Calculated properties

Within DFT (r2SCAN), O interstitial migration in C1 N1 Ti2 (I4_1/amd) (ground state O on a N site with the N kicked out, highest saddle point for 3D migration, O coordinated by 2 C, 4 Ti and 1 N) is found to have a lower O vibrational frequency ħω normal to the jump path in a rigid host lattice of 82 meV and a higher O vibrational frequency ħω normal to the jump path in a rigid host lattice of 83 meV.